crystal & space group & system & theory & remark & result \\
\hline
B$_4$As$_3$P & P6$_3$mc, #186 & - & PBEsol & - & energy of formation -0.1 eV/atom \\
RhCuAl$_2$ & Fm$\bar{3}$m, #225 & Al-site Si, 1 in every 16 substituted & r2SCAN+SOC & - & density of states within about 0.4 eV of the Fermi level 0.348 states/eV per atom \\
NbTi$_5$Si$_6$ & Immm, #71 & neutral C interstitial defect, 24-atom host supercell & SOGGA & doubtful: the average over energy may be far from the value at the Fermi level itself, and can even change the other way & density of states within about 0.4 eV of the Fermi level 0.611 states/eV per atom \\
SrMg$_2$Ag$_2$Sn$_2$ & R$\bar{3}$m, #166 & - & optB88-vdW & - & density of states within about 0.4 eV of the Fermi level 0.247 states/eV per atom \\
BaAg$_2$Al$_2$ & P4/nmm, #129 & (100) surface plane, d$_{slab}$ = 9.2 Å & WC & - & work function 2.9 eV \\
Hf4CrN4 & I4/m & - & PBEsol & - & energy of formation -1.5 eV/atom \\
Ta$_2$W$_3$C$_5$ & Amm2, #38 & neutral W vacancy (site 2 of 2), 30-atom host supercell & BLYP & - & density of states within about 0.4 eV of the Fermi level 0.439 states/eV per atom \\
CsNaZnS$_2$ & C2/c, #15 & (001) surface plane, d$_{slab}$ = 8.2 Å & PET-OMAD-S (machine-learned potential) & - & surface energy 0.3 J/m2 \\
MoP$_2$ (molybdenum diphosphide) & Cmc2$_1$, #36 & - & r2SCAN+rVV10 & - & density of states within about 0.4 eV of the Fermi level 0.159 states/eV per atom \\
Mg$_2$Sc$_2$Au$_3$Zn & P$\bar{4}$m2, #115 & neutral antisite Au on the Zn sublattice, 32-atom host supercell & PBEsol & - & density of states within about 0.4 eV of the Fermi level 0.497 states/eV per atom \\
YbFe$_2$ & P6$_3$/mmc, #194 & - & PBEsol & - & lattice constant a 4.956 Å; lattice constant c 8.089 Å; density 10.99 g/cm³; mean distance to the nearest neighbour 2.614 Å; shortest distance between two atoms 2.468 Å \\
PtBi$_2$ (platinum dibismuthide) & P$\bar{3}$m1, #164 & Bi-site Sb, Sb doping level: 5.56% & OFR2 & - & density of states within about 0.4 eV of the Fermi level 0.582 states/eV per atom \\
L12 Fe$_3$Ge & - & Fe-site Zr, Zr doping level: 16.7% & PBEsol & - & density of states within about 0.4 eV of the Fermi level 0.762 states/eV per atom; spin polarisation near the Fermi level 16.25 %; net spin moment of the cell 4.059 μB; largest spin moment on one atom 2.600 μB \\
Na$_2$NiH$_4$ & I4/mmm, #139 & neutral Li interstitial defect, 35-atom cell, μ$_i$ = μ$_i$(pure element) & r²SCAN & - & defect formation energy 1.4 eV \\
MgVO$_3$ & Cmcm, #63 & Mg-site Mn, 1 in every 6 substituted & HISS & - & theoretical widest gap near the Fermi level 5.010 eV; theoretical gap between filled and empty levels 5.010 eV; net spin moment of the cell 11 μB; largest spin moment on one atom 4.248 μB \\
Al$_2$V$_2$O$_7$ & C2/c, #15 & (001) surface plane, d$_{slab}$ = 9.7 Å & HSE06 & - & ionization energy 7.2 eV \\
Cu$_2$ZnSiO$_4$ & C2/m, #12 & - & r²SCAN & - & theoretical band gap 1.5 eV \\
Co$_2$AgCu & R3m, #160 & (11$\bar{2}$0) surface plane, d$_{slab}$ = 3.9 Å & r²SCAN & - & density of states within about 0.2 eV of the Fermi level 0.469 states/eV per atom; spin polarisation near the Fermi level -44.88 %; largest spin moment on one atom 2.063 μB \\
Pd$_4$Ag & Immm, #71 & - & N12 & - & density of states within about 0.2 eV of the Fermi level 1.731 states/eV per atom \\
Y$_5$ZrN$_6$ & C2/m, #12 & - & PBEsol & - & density of states within about 0.4 eV of the Fermi level 0.125 states/eV per atom; shear modulus (Hill average) 138.9 GPa; Young's modulus (Hill average) 334.1 GPa; Poisson's ratio (Hill average) 0.202; longitudinal speed of sound in a polycrystal 7.728 km/s; transverse speed of sound in a polycrystal 4.721 km/s \\
Y$_3$RhGa$_3$Sn$_2$ & - & (10$\bar{1}$0) surface slab, thickness ≈ 12 Å, indices referred to the ordered cell & PBEsol & - & density of states within about 0.2 eV of the Fermi level 0.517 states/eV per atom \\
Y2Rh3GaGe4 & P-4m2 & Cd substituting for Ga, 1 in 4 & HISS & - & density of states within about 0.4 eV of the Fermi level 0.336 states/eV per atom \\
Ta$_2$NbMoB$_4$ & Amm2, #38 & neutral He interstitial defect, 24-atom host supercell & PBEsol & - & density of states within about 0.4 eV of the Fermi level 0.347 states/eV per atom \\
Fe$_3$PtNi$_2$ & P4/mmm, #123 & (110) surface plane, d$_{slab}$ = 3.6 Å & HSE06 & doubtful & spin polarisation near the Fermi level -15.71 % \\
HfSbTe$_4$ & C2/m, #12 & - & LDA & - & density of states within about 0.2 eV of the Fermi level 0.459 states/eV per atom \\
Ir$_5$Co & P$\bar{6}$2m, #189 & (10$\bar{1}$0) surface plane, d$_{slab}$ = 16.1 Å & r²SCAN & not the ground state; doubtful & work function 5.0 eV \\
Zr3S & P1 & neutral Ar interstitial, 32-atom cell, S-rich & HSE06 & doubtful: it includes the strain energy of another functional's geometry & defect formation energy 6.7 eV \\
Mg$_4$IrPtAl$_2$ & P$\bar{6}$m2, #187 & (11$\bar{2}$0) surface plane, d$_{slab}$ = 10.8 Å & r²SCAN & - & work function 4.2 eV \\
YAuSi & P$\bar{6}$2m, #189 & (10$\bar{1}$0) surface plane, d$_{slab}$ = 6.0 Å & HSE12 & - & theoretical band gap 0.0 eV \\
MgSc$_2$Br$_6$ & C2/m, #12 & neutral Sc interstitial, 27-atom cell, μ$_i$ = μ$_i$(pure element) & r2SCAN-L & doubtful: it includes the strain energy of another functional's geometry & defect formation energy 1.7 eV \\
NaGaAs & C2/m, #12 & (001) surface plane, d$_{slab}$ = 7.1 Å & TASK & - & electron affinity 1.2 eV \\
Ta$_3$V$_3$FeIr & R3, #146 & - & PET-OMat-S (machine-learned potential) & - & shear modulus (Hill average) 92.36 GPa; Young's modulus (Hill average) 242.8 GPa; highest zone-centre vibration of the computed cell 339.3 cm⁻¹; energy of mixing from V6FeIr and Ta6FeIr in the Pm-3 structure 32.75 meV/atom; Poisson's ratio (Hill average) 0.315; longitudinal speed of sound in a polycrystal 5.121 km/s \\